crystal; symmetry; case; functional; remark; result
Fe5Pt4Pd; P2/m; -; GGA-PBEsol; without LO-TO splitting; top zone-centre optical mode 258 cm-1
(110) CuGe3As4 surface; Pmn2_1; thickness t = 10.4 Å; LDA; -; specific surface energy 0.57 J/m2
(100) Mn2CoAl2B2 surface; Cmmm; thickness t = 7.1 Å; r²SCAN; -; magnetic moment 0.85 μB per atom
In3Ga3SSe5; Cm; -; HSE06+D3; -; "a 17.05 Å; b-axis length 3.851 Å; lattice constant c 12.14 Å; ρ 4.994 g/cm3; average distance from each atom to its closest neighbor 2.488 Å; cell angle beta (conventional cell) 125.1 °"
W6PCl17; Imm2; neutral Cl-site vacancy (site 3 of 8), 24 atoms/cell; r2SCAN+rVV10; -; "total spin magnetic moment of the cell 1 μB; maximum atom-resolved spin moment 0.259 μB"
W5Mo7; P2/m; -; HSE; -; average DOS within approximately ±0.4 eV of the Fermi level 0.407 states/eV per atom
sulfur; C2/c; -; HSE06+D3(BJ); -; electron band mass 0.42 m_0
Sr2SbBr; I41/amd; (101) surface, 5.8 Å film; r2SCAN+D4+SOC; -; specific surface energy 0.45 J/m2
Pb2CdO2I2; -; F dopant on an O site in a sheet, sublattice concentration 1/10; r²SCAN; -; vacuum work function 2.83 eV
Hf4SSe6Te; P3m1; neutral Se vacancy (site 1 of 6), 36-atom cell, from the pure elements; HSE06+D3(BJ); doubtful: it includes the strain energy of another functional's geometry; E_form 4.39 eV
In3Al2NP4; Cm; (010) surface, 5.9 Å film; LDA; -; ionisation energy 5.53 eV
Ti3CAsN; P-3m1; O dopant on a N site, sublattice concentration 1/8; MACE-MPA-0 (machine-learned potential); -; energy of substitution -1.46 eV
SrCu2Sn; P63/mmc; (10-10) surface, 7.6 Å film; HSE; doubtful: it includes the strain energy of another functional's geometry; specific surface energy 1.00 J/m2
(11-20) Zr2NiP2 surface; P6_3/mmc; thickness t = 5.6 Å; r²SCAN; -; "average distance from each atom to its closest neighbor 2.417 Å; film thickness measured between the outermost atomic centers 4.122 Å; minimum nearest-neighbour distance 2.169 Å"
CdZn4S2Te3; Cm; (010) surface, 8.3 Å film; WC; -; ionisation energy 5.56 eV
(001) YVO3 surface; Pnma; thickness t = 7.8 Å; GGA-PBEsol; -; "average DOS within approximately ±0.2 eV of the Fermi level 0.417 states/eV per atom; spin polarization ratio near the Fermi energy 99.78 %; maximum atom-resolved spin moment 1.548 μB"
lead(II) oxide; Pnma; ultrathin sheet, number of layers: 2; HSE; -; ionisation energy 5.21 eV
FeIr3Ag2Rh10; P4mm; middle pair; BEEF-vdW; doubtful; total spin magnetic moment of the cell 4.597 μB
NbCo5; Cmmm; (100) surface, 7.1 Å film; GGA-PBEsol; -; vacuum work function 4.55 eV
Nb4AlC2As; P-6m2; neutral Nb-site vacancy (site 1 of 2), 32 atoms/cell; HSE; -; average DOS within approximately ±0.4 eV of the Fermi level 0.297 states/eV per atom
ordered CoGa0.8Al0.2; P4/mmm; -; r²SCAN; doubtful: it includes the strain energy of another functional's geometry; E_f -0.27 eV per atom
NaAgF4; Fmmm; Ca dopant on a Na site, sublattice concentration 1/4; LDA; doubtful: the moment doesn't fit the electron count, so bands are partly filled on this k-mesh; "total spin magnetic moment of the cell 0.539 μB; maximum atom-resolved spin moment 0.132 μB"
ordered Ba0.5Sr0.5PtIn2; P-1; -; GGA-PBEsol; -; mean Sr–neighbor distance (13 nearest neighbors) 3.460 Å
(100) TiCuGeSi surface; P4/nmm; thickness t = 5.4 Å; r2SCAN+rVV10; -; specific surface energy 2.18 J/m2
ScInAl2N4; C2/m; (010) surface, 4.6 Å film; r2SCAN+rVV10; -; specific surface energy 2.96 J/m2
keatite (SiO2); P43212; neutral Si vacancy (site 2 of 2), 36-atom cell; HISS; -; "theoretical E_LUMO − E_HOMO 4.588 eV; total spin magnetic moment of the cell 4 μB; maximum atom-resolved spin moment 0.765 μB"
ordered LaZnSi0.25Ge0.75; C2; -; GGA-PBEsol; -; E_f -0.67 eV per atom
copper metasilicate; Pmma; Zn dopant on a Cu site, sublattice concentration 1/8; PBEsol+DMFT; not the ground state; "largest screened d-shell local moment in the paramagnetic phase 0.860 μB; largest unscreened (instantaneous) d-shell local moment 0.938 μB"
Ga2GeO5; Pnnm; C dopant on a Ga site (5-fold site), sublattice concentration 1/8; r²SCAN; doubtful; "total spin magnetic moment of the cell 0.500 μB; maximum atom-resolved spin moment 0.091 μB"
(010) Co6Ga5Al surface; Cmmm; thickness t = 6.0 Å; GGA-PBEsol; -; vacuum work function 4.92 eV
CaNiSiGe2; I4mm; (100) surface, 8.4 Å film; LDA; -; average DOS within approximately ±0.2 eV of the Fermi level 0.457 states/eV per atom
Sc3ZnS; Cmcm; -; GGA-PBEsol; -; "average DOS within approximately ±0.4 eV of the Fermi level 0.752 states/eV per atom; Voigt–Reuss–Hill shear modulus 45.32 GPa; Hill Young's modulus E_H 115.1 GPa; Poisson's ratio (Voigt–Reuss–Hill average) 0.270; v_L (polycrystal) 6.010 km s⁻¹; speed of sound (shear waves, polycrystal) 3.373 km s⁻¹"